Simulation summary

1. C$_{8}$H$_{18}$N$_{2}$S$_{4}$ (C2/m, No. 12): HSE06+BSE binding energy of the first direct exciton 2.243 eV
2. layered perovskite Sr$_{2}$Nb$_{2}$O$_{7}$ (Cmc2$_{1}$, No. 36): DD-RSH-CAM calculated lowest direct bandgap 5.696 eV; vs experimental value: band gap 4.1 eV ((110) layered perovskite)
3. BaCeCo$_{2}$O$_{6}$ (P4/mmm, No. 123), at 4 GPa: DFT-PBEsol (remark: doubtful) maximum local spin moment 0.916 μB
4. Mn$_{2}$CoGe (P4/mmm, No. 123), +3% (001) biaxial strain: DFT-PBEsol electronic density of states near the Fermi level (within about 0.2 eV) 0.869 states/eV per atom, mean Fermi velocity ⟨v$_{F}$⟩ 2.137 10⁵ m/s, spin polarization near the Fermi level -22.95 %, maximum local spin moment 2.258 μB, orbital part of the moment on the most strongly magnetic element 0.021 μB, energy relative to the unstrained structure 16.89 meV per atom
5. MgCdZn$_{2}$S$_{4}$ (R3m, No. 160): LAK calculated band-gap energy 2.58 eV
6. Ta$_{2}$W$_{2}$Ru (I4/mmm, No. 139): DFT-PBEsol bulk elastic modulus 282 GPa
7. Fe$_{3}$GeO$_{4}$ (I-42m, No. 121), at 6 GPa: LDA+U (remark: not the ground state) net spin moment 1.50 μ_B/atom
8. NbAl2 (P6422): DFT-PBEsol electronic density of states near the Fermi level (within about 0.2 eV) 0.808 states/eV per atom
9. LiCoSe2 (R-3m): MS2 (remark: doubtful: it includes the strain energy of another functional's geometry) heat of formation -0.79 eV/atom
10. TaMo$_{2}$W$_{3}$Al$_{2}$ (C2, No. 5): optB88-vdW electronic density of states near the Fermi level (within about 0.2 eV) 0.322 states/eV per atom
11. SnReTe$_{4}$ (P2/m, No. 10): r²SCAN+rVV10 electronic density of states near the Fermi level (within about 0.2 eV) 0.438 states/eV per atom
12. C$_{6}$H$_{8}$Br$_{2}$N$_{2}$Ni (P2/c, No. 13): rSCAN m$_{e}$* 2.06 m_e
13. Ag$_{2}$Cu$_{3}$CoSn$_{2}$ (Pm, No. 6), at 2 GPa: WC electronic density of states near the Fermi level (within about 0.2 eV) 0.512 states/eV per atom
14. Cd$_{2}$Al$_{2}$O$_{5}$ (R3m, No. 160): hybrid DFT (HSE06) atomic volume 11.8 Å³/atom
15. Al2SSeTe (Cm): DFT (r2SCAN) hole effective mass m$_{h}$* harmonically averaged over directions 0.755 m_e, polycrystalline shear modulus in the Voigt-Reuss-Hill approximation 19.73 GPa, Hill-averaged Young's modulus 48.59 GPa, polycrystalline Poisson's ratio ν (Hill average) 0.231, longitudinal sound velocity v$_{l}$ (polycrystalline) 3.942 km/s
16. W$_{2}$Co$_{3}$Cu (R-3m, No. 166), using the Nb$_{2}$Co$_{3}$Cu cell parameters: DFT (r2SCAN) elastic constant C$_{13}$ 157.7 GPa, elastic constant C$_{33}$ 385.3 GPa, elastic constant C$_{44}$ 57.37 GPa, maximum local spin moment 1.961 μB, polycrystalline Poisson's ratio ν (Hill average) 0.360, longitudinal sound velocity v$_{l}$ (polycrystalline) 4.935 km/s